DFT results

MgO(100) (clean surface), etch step CH3F(g) → CH3 (on 1 O) + F (on 1 Mg) (CH3F breaking its C-F bond), A_cell = 1.41 nm² by r2SCAN+rVV10 (remark: charges from the smooth valence density) → Bader charge of the reacting Mg atom at the transition state 1.69 e, Bader charge of the reacting O atom at the transition state -1.43 e, Bader charge of the reacting C atom at the transition state 0.06 e, Bader charge of the reacting F atom at the transition state -0.72 e